First-principles data

HSE06-D3(BJ)//r2SCAN+rVV10 with a ωB97M-V cluster correction run on a-Si3N4 with 4.3 NH2/nm² and 4.3 NH/nm², etch step (*N)2SiF2 + HF(g) + HF(g) → (*N)SiF3 + *NH + HF(g) (HF breaking the Si-N back bond, with a second HF as the proton's relay; once the site has reacted with 1 HF), cleavage of the 1.73 Å bond of the Si initially coordinated by F at 1.59 and 1.61 Å and N at 1.73 and 1.75 Å, cell area 1.16 nm² (remark: not checked against measurements; a proton is already shared or passed in the adsorbed state; one patch of a glass that a learned potential made; one site of one small amorphous model; the surface is metastable, as it has a lower form) finished: co-adsorption energy of both molecules before reaction (negative if bound) = -1.47 eV
DFT-HSE06 run on monoclinic zirconium(IV) oxide, Sc_Zr-Y_Zr, charge -1, spin 1/2, about C1 symmetry, nucleus: O with 2 Zr at 2.00 to 2.12 Å and 1 Y at 2.17 Å, 2.9 Å from the atom with the most spin (remark: this charge is never the stable one) finished: principal ¹⁷O hyperfine value (smallest in size) = -0.82 MHz, principal ¹⁷O hyperfine value (middle in size) = -1.08 MHz, principal ¹⁷O hyperfine value (largest in size) = -14.0 MHz, core-polarization part of the isotropic ¹⁷O hyperfine coupling = 3.53 MHz
ωB97M-V//ωB97X-D3(BJ) run on gas-phase dissociation MgCp(OtBu)⁻ → Mg(OtBu)⁻ + Cp (remark: not checked against measurements; the ion is at best metastable) finished: dissociation energy at 0 K = 2.23 eV
rev-vdW-DF2 run on bare Ir(111) substrate, ordered monolayer of the carboxylic acid C8H8O2 (R-COOH → RCOO* + ½ H2, R = benzyl), packing density 3.93 molecules/nm², 2 per supercell (remark: this kind of calculation missed its lab check; such changes were mostly too negative) finished: change in work function on coating = -1.82 eV
DFT-r2SCAN run on a-GaZnO (Ga:Zn = 5:1), Ga atom (neighbours O at 1.82, 1.82, 1.82 and 1.95 Å; nearest metal Ga at 3.00 Å; 2.41 Å from the defect) at interstitial H (charge +1; as a hydroxyl; nearest metals Ga at 2.4 Å, Ga at 2.4 Å, Ga at 2.4 Å, Ga at 2.5 Å and Ga at 2.9 Å) (remark: not checked against measurements; a learned potential made the glass; without the cell's charged background, about 0.2 eV higher per unit of positive charge; with the core hole its sign may differ) finished: initial-state Ga 1s binding-energy shift (relative to its element's mean in the defect-free film) = 0.43 eV, initial-state Ga 1s binding-energy shift (relative to the same atom without the defect) = 0.47 eV
HSE06 on r2SCAN geometries run on a-GaZnO (Ga:Zn = 1:1), Ga atom (bonded to 4 O; 3.11 Å from the defect) at an O vacancy (charge 0; the missing O was bonded to 2 Ga and 1 Zn; nearest metals Ga at 1.2 Å, Ga at 1.7 Å, Zn at 2.7 Å, Ga at 3.1 Å and Zn at 3.3 Å) (remark: such values missed their lab check; a learned potential made the glass) finished: quadrupole coupling C_Q of ⁷¹Ga = 33.1 MHz
HSE06 on r2SCAN+rVV10 geometries run on monoclinic P21/c Hf0.5Zr0.5O2 doped with 12.5% Ti on the cation sites, lattice-matched to the polar phase's (001) plane under -2% biaxial strain, own minimum-energy orientation, cation disorder from a single Hf14Zr14Ti4O64 SQS (remark: not checked against measurements) finished: highest filled level relative to the polar Pca21 film's (aligned at the anions) = -0.05 eV, lowest empty level relative to the polar Pca21 film's (aligned at the anions) = 0.02 eV
DFT-HSE06 run on low quartz (silicon(IV) oxide), C_Si-S_O, charge -1, spin 1/2, about C1 symmetry, nucleus: Si with 4 O at 1.60 to 1.62 Å, 2.92 Å from the atom with the most spin (remark: a lower, rearranged state exists) finished: net spin on the atom (in its Voronoi cell) = 0.018 electrons, net s spin on the atom (in its PAW sphere) = 0.004 electrons, net p spin on the atom (in its PAW sphere) = 0.006 electrons, net d spin on the atom (in its PAW sphere) = 0.004 electrons
DFT-HSE06 run on A-type lanthanum sesquioxide, vanadium replacing La, spin-polarized, total moment 2 μB at charge state 0 and 3 μB at charge state -1 (remark: the host also self-traps holes; such energies were too low in their lab check) finished: vertical emission energy if radiative (hole capture at charge -1) = 2.12 eV
TASK on r2SCAN+rVV10 geometries run on 2H-MoTe2 (space group P63/mmc) with W replacing 4.17% of the Mo atoms (5.4×10²⁰ cm⁻³), periodically doped bulk layered solid, neutral dopants, cell held at the pristine r2SCAN+rVV10 size and shape, no spin-orbit interaction (remark: not checked against measurements) finished: energy of the conduction valley at K relative to the band edge (undoped host) = 0.027 eV, change on doping in the energy of the conduction valley at K relative to the band edge = 0.002 eV, depth of the valence valley at K below the valence band edge (undoped host) = 0.038 eV, change on doping in the depth of the valence valley at K below the valence band edge = -0.006 eV
PBEsol ΔSCF on r2SCAN+rVV10 geometries run on hydroxylated monoclinic HfO2(-111) surface (2.3 terminal OH/nm², 2.3 bridging OH/nm²), surface O atom (bonded to 3 Hf, and to Ge of the adsorbate; 1.4 Å below the adsorbate-free surface's top heavy atom) beside reacted GeCl4 (split into Cl3Ge (on Hf and O) and Cl (on Hf)), areal coverage of 0.76 per square nanometer (remark: its lab check passed, but had no case like this; other products may be lower) finished: core-level O 1s binding energy (from the vacuum level of the adsorbate-free surface, calibrated to one measured line) = 535.82 eV, core-level O 1s binding-energy shift (relative to the substrate's own line) = 0.47 eV
DFT-r2SCAN run on V_O near the orthorhombic Hf0.5Zr0.5O2(100)/amorphous SiO2 interface, 5.9 Å into the orthorhombic Hf0.5Zr0.5O2 from interface 1, total charge +2, reaction: H in the O vacancy + H on a nearby anion → the vacancy + H2 (remark: one path at one site in one model; the reactants have a lower arrangement; not checked against measurements) finished: forward barrier = 0.86 eV, reaction energy (final less initial state) = 0.73 eV
DFT-r2SCAN run on amorphous In-Ga-Zn-O (In:Ga:Zn = 1:3:6), In atom (bonded to 4 O; 3.98 Å from the defect) at an O vacancy holding one H (charge +1; as H on metal; the missing O was bonded to 4 Zn; nearest metals Zn at 1.8 Å, Zn at 2.1 Å, Zn at 2.7 Å, Zn at 2.8 Å and Ga at 3.5 Å) (remark: not checked against measurements; a learned potential made the glass; without the cell's charged background, about 0.2 eV higher per unit of positive charge; with the core hole its sign may differ) finished: initial-state In 1s binding-energy shift (relative to its element's mean in the defect-free film) = 0.42 eV, initial-state In 1s binding-energy shift (relative to the same atom without the defect) = 0.11 eV
DFT-r2SCAN run on B1 magnesium monoxide, Al_Mg-Li_Mg, lowest-energy configuration for each charge state (remark: not checked against measurements) finished: relaxation volume (charge 0) = -4.8 Å³, slope of the formation energy with tensile biaxial strain in the (001) plane (charge 0, minimum over orientations) = 67 meV/%, slope of the formation energy with tensile biaxial strain in the (001) plane (charge 0, maximum over orientations) = 75 meV/%, slope of the formation energy with tensile strain under uniaxial stress along [110] (charge 0, minimum over orientations) = 30 meV/%, slope of the formation energy with tensile strain under uniaxial stress along [110] (charge 0, maximum over orientations) = 42 meV/%
harmonic transition-state theory on rev-vdW-DF2 run on reaction Ru(CH3C(CH2)CC(CH2)CH3)(dmpd)* → Ru(dmpd)* + CH3C(CH2)CC(CH2)CH3* on Ru(10-11), dmpd: 2,4-dimethylpentadienyl (remark: this method missed its lab check on barriers) finished: log10 of the backward rate constant in s⁻¹ (300 °C, per site at unit coverages) = 1.8
HSE06 ΔSCF on r2SCAN+rVV10 geometries run on Si(100)-(2×1), with one OH and one H on each dimer, and every OH on the same side of the row, C atom (in a molecule with no bond to the surface; bonded to 3 H and C; one of 3 alike) of intact adsorbed NEt3, coverage 0.85 per nm² (remark: the surface is metastable, as it has a lower form) finished: core-level C 1s binding energy (from the vacuum level of the adsorbate-free surface, calibrated to one measured line) = 289.74 eV
DD-PBE0 on HSE06 geometries run on HfZrO4 (Pc), W on Hf's site next to interstitial O, polar orthorhombic phase, Hf and Zr in alternate (001) planes, charge -2, spin 1, about C1 symmetry, nucleus: Zr with 8 O at 2.06 to 2.87 Å, 3.51 Å from the atom with the most spin finished: net spin on the atom (in its Voronoi cell) = 0.004 electrons
ωB97M-V/C-PCM//B3LYP-D4 run on Si-H bond oxidation by H2O2 together with HCl in water, with the Si(OSiH3)(SiH3)2-H cluster representing silicon's native oxide, 3 more explicit waters, c(etchant) = 1 mol/L, etchant preassembled, oxidation in multiple steps (remark: this method missed its lab check) finished: Gibbs energy of the reactant complex relative to the separated reactants (25 °C) = 34.2 kJ/mol, Gibbs energy of the intermediate relative to the separated reactants (adduct, 25 °C) = 118.3 kJ/mol, Gibbs energy of the second transition state relative to the separated reactants (H-O forms, Si-H breaks, O-O breaks and H transfer, 25 °C) = 121.4 kJ/mol, Gibbs energy of the product complex relative to the separated reactants (25 °C) = -424.0 kJ/mol
PBEsol on r2SCAN+rVV10 geometries run on a free-standing (100) film of 8 cation layers cut from rock salt (Fm-3m) ZnO, 2×2 cell, with 2 H2O taken up on each face per 36 Å² cell (remark: not checked against measurements; sensitive to the arrangement of H) finished: magnitude of the difference between its faces' vacuum levels = 0.01 eV
HSE06 ΔSCF run on GeO2 film on the Ge(001) substrate, Ge atom (bonded to 4 Ge at 2.43 to 2.46 Å; 2.8 Å from the defect's centre; 8.0 Å into the Ge from the interface) at interstitial H (charge -1; 7.8 Å into the Ge from the interface) in a stack (remark: atoms' shifts narrowly missed their lab check; one small model of the interface) finished: core-level Ge 2p binding-energy shift (relative to the mean line inside the Ge without the defect) = -0.41 eV
DFT-r2SCAN run on tetragonal strontium titanium trioxide (I4/mcm), Mo_Ti center, spin-polarized, total moment 1 μB at charge state +1 and 2 μB at charge state 0 (remark: depends on the cell's size; may include a distortion of the host itself; such values missed their lab check) finished: relaxation energy (charge +1, from the geometry of charge 0) = 0.63 eV, Huang Rhys factor (charge +1, from the geometry of charge 0) = 14, effective phonon energy (charge +1, along the +1/0 configuration coordinate) = 30 meV, effective phonon energy (charge 0, along the +1/0 configuration coordinate) = 26 meV
RPBE ΔSCF on r2SCAN+rVV10 geometries run on bare CoSi2(111), ending in a Si-Co-Si trilayer, surface Si atom (bonded to 3 Co and 3 Si, and to O of the adsorbate; 0.1 Å below the adsorbate-free surface's top heavy atom) beside intact adsorbed tBuOH, coverage 0.91 per nm² (remark: its lab check passed, but had no case like this) finished: core-level Si 2p3/2 binding energy (from the Fermi level, calibrated to one measured line) = 99.72 eV, core-level Si 2p3/2 binding-energy shift (relative to the substrate's own line) = 0.23 eV
ωB97M-V/SMD//B3LYP-D4 run on third transition state in the aqueous cleavage of the Si-O bond of Si(OH)3-OGe(OH)3 (a cluster model of SiGe's oxide) by H3PO4 with H3O⁺, 3 further explicit waters, etchant at 1 mol/L, its parts already together, associative path; at this point: Si-O breaks finished: Si-O Wiberg bond order (bond to the leaving group) = 0.26, intrinsic atomic orbital charge on the central Si = 1.91 e, intrinsic atomic orbital charge on the leaving O = -0.82 e
r2SCAN+rVV10 run on polar orthorhombic (Pca21) HfO2 with Al on 6.25% of the cation sites, Gd on 6.25% of the cation sites and compensating vacancies on 3.12% of the O sites, stress-free, one quasi-random Hf28Al2Gd2O62 cell (remark: the polar phase is strongly distorted) finished: effective coordination number of Al = 4.6, mean bond length of Al = 1.864 Å, effective coordination number of Hf = 6.5, mean bond length of Hf = 2.123 Å, effective coordination number of Gd = 7.0, mean bond length of Gd = 2.334 Å